Calculated properties

When PdCrSbO₆ in P4₂nm is calculated with r²SCAN+U and PBEsol+U (remark: signs depend on the cell's orientation), the piezoelectric constant e15 is -0.03 C/m², the piezoelectric constant e31 is 0.01 C/m² and the piezoelectric constant e33 is 0.08 C/m².
When ZnIn2SeS3 in P1 is calculated with r²SCAN+rVV10 and r²SCAN (remark: signs depend on the cell's orientation), the piezoelectric constant e11 is -0.02 C/m², the piezoelectric constant e12 is -0.02 C/m², the piezoelectric constant e13 is -0.02 C/m², the piezoelectric constant e14 is 0.22 C/m², the piezoelectric constant e15 is -0.05 C/m² and the piezoelectric constant e16 is 0.00 C/m².
When BaAl₂Te₄ in I422 is calculated with r²SCAN+rVV10 and r²SCAN (remark: signs depend on the cell's orientation), the piezoelectric constant e14 is -0.09 C/m².
When Zn2SiSe4 in I-42m is calculated with r²SCAN (remark: signs depend on the cell's orientation), the piezoelectric constant e14 is 0.05 C/m² and the piezoelectric constant e36 is 0.11 C/m².
When LaY₃Sc₄O₁₂ in Pm is calculated with r²SCAN (remark: signs depend on the cell's orientation), the piezoelectric constant e11 is -0.26 C/m², the piezoelectric constant e12 is -0.06 C/m², the piezoelectric constant e13 is 0.06 C/m², the piezoelectric constant e15 is 0.19 C/m², the piezoelectric constant e24 is 0.26 C/m² and the piezoelectric constant e26 is -0.30 C/m².
We ran r²SCAN on Na₃Ca₃GaP₄ in P6₃mc (remark: signs depend on the cell's orientation) and found that its piezoelectric constant e15 is 0.05 C/m², its piezoelectric constant e31 is 0.30 C/m² and its piezoelectric constant e33 is -0.62 C/m².
When Ag₂In₂SiS₆ in Cc is calculated with r²SCAN (remark: signs depend on the cell's orientation), the piezoelectric constant e31 is 0.01 C/m², the piezoelectric constant e32 is 0.06 C/m², the piezoelectric constant e33 is -0.34 C/m² and the piezoelectric constant e35 is -0.14 C/m².
We ran r²SCAN on Ag2MgSiS4 in I-42m (remark: signs depend on the cell's orientation) and found that its piezoelectric constant e14 is -0.26 C/m² and its piezoelectric constant e36 is -0.35 C/m².
When Mg2MnVO6 in P1 is calculated with r²SCAN+U and HSE06 (remark: signs depend on the cell's orientation), the piezoelectric constant e21 is -0.47 C/m², the piezoelectric constant e22 is 0.04 C/m², the piezoelectric constant e23 is -0.55 C/m², the piezoelectric constant e24 is -1.36 C/m², the piezoelectric constant e25 is -0.16 C/m² and the piezoelectric constant e26 is -0.10 C/m².
When MgCdTe₂ in P4̄m2 is calculated with r²SCAN+rVV10 and r²SCAN (remark: signs depend on the cell's orientation), the piezoelectric constant e15 is -0.12 C/m² and the piezoelectric constant e31 is -0.13 C/m².
We ran r²SCAN+U and HSE06 on SrCa₃Mn₂O₈ in P4mm (remark: signs depend on the cell's orientation) and found that its piezoelectric constant e15 is 0.29 C/m², its piezoelectric constant e31 is -0.05 C/m² and its piezoelectric constant e33 is -0.26 C/m².
We ran r²SCAN and HSE06 on Sm₃MnGaS₇ in P6₃ (remark: signs depend on the cell's orientation) and found that its piezoelectric constant e14 is -0.02 C/m², its piezoelectric constant e15 is 0.07 C/m², its piezoelectric constant e31 is 0.06 C/m² and its piezoelectric constant e33 is -1.42 C/m².
When LiBaB₃S₆ in Cc is calculated with r²SCAN (remark: signs depend on the cell's orientation), the piezoelectric constant e31 is -0.11 C/m², the piezoelectric constant e32 is -0.04 C/m², the piezoelectric constant e33 is -0.06 C/m² and the piezoelectric constant e35 is 0.00 C/m².
When ZrV2Se4 in Cm is calculated with r²SCAN and PBEsol+U (remark: signs depend on the cell's orientation), the piezoelectric constant e31 is 0.18 C/m², the piezoelectric constant e32 is 0.19 C/m², the piezoelectric constant e33 is -0.41 C/m² and the piezoelectric constant e35 is -0.29 C/m².
We ran r²SCAN+U and HSE06 on Ti₅O₉ in P1 (remark: signs depend on the cell's orientation) and found that its piezoelectric constant e11 is -0.12 C/m², its piezoelectric constant e12 is -0.61 C/m², its piezoelectric constant e13 is 0.37 C/m², its piezoelectric constant e14 is -0.06 C/m², its piezoelectric constant e15 is -0.72 C/m² and its piezoelectric constant e16 is -0.75 C/m².
When selenium monosulfide (SeS) in P1 is calculated with r²SCAN+rVV10 and r²SCAN (remark: signs depend on the cell's orientation), the piezoelectric constant e11 is -0.53 C/m², the piezoelectric constant e12 is 0.23 C/m², the piezoelectric constant e13 is -0.06 C/m², the piezoelectric constant e14 is -0.05 C/m², the piezoelectric constant e15 is -0.02 C/m² and the piezoelectric constant e16 is -0.03 C/m².